Compound  Symmetry  Method  Remark  Magnetic moment [μB per atom]
Pb5Bi21MnThTe20Se4S4  Cm  r2SCAN+rVV10  the magnetic order is undecided  0.09
CaBi2MgCdI2Br10  C2  DFT (r2SCAN)  -  0.00
Ba2MgSnTe4  P2/m  DFT (r2SCAN)  -  0.00
MgZr4Ni4Cu2Pb4Sn  I-4  r2SCAN+rVV10  -  0.00